First-principles data

We ran PET-OMAD-S (machine-learned potential) on Y3IrAg2 (P-3m1, no. 164) and found that its E_form is -0.52 eV per atom.

We ran DFT-PBEsol on CdIn5 (P4/mmm, no. 123) and found that its E_form is 0.01 eV per atom.

We ran RPA@r2SCAN on Ca2IrB (R3m) and found that its E_form is -0.34 eV per atom.

We ran DFT-PBEsol on PtZnGe4N4 (P42/mcm, no. 132) and found that its E_form is 0.93 eV per atom.

When ordered Zn0.75Cd0.25S0.25Se0.25Te0.5 (Cm, no. 8) is calculated with DFT-PBEsol, the E_form is -0.51 eV per atom.

We ran WC on BaNiCuSi (P63mc) (remark: doubtful: it includes the strain energy of another functional's geometry) and found that its E_form is -0.36 eV per atom.

When Cd3HgS2Te2 (R3m) is calculated with rMS-RPBEl (remark: doubtful: it includes the strain energy of another functional's geometry), the E_form is -0.38 eV per atom.

We ran PET-MAD-S 1.6 (machine-learned potential) on LaGaSi2 (P-3m1) and found that its E_form is -0.53 eV per atom.